Simulation summary

With PBEsol ΔSCF on r2SCAN+rVV10 geometries, we obtain for a Si atom (in H8NSi3; bonded to 2 H and N, and to O of the surface) of the adsorbed product of the step O-H* + SiH3(NSi2H6) → O-SiH2(NSi2H6)* + H2 on amorphous SiO2 with 4.1 OH per nm² (coverage 0.69 per nm²) (remark: not checked against measurements; one small patch, and a learned potential made the glass; the surface is metastable, as it has a lower form; the product may have lower forms) a core-level Si 2p3/2 binding-energy shift (relative to Si bonded to 3 H and N in gaseous SiH3(NSi2H6)) of 0.24 eV.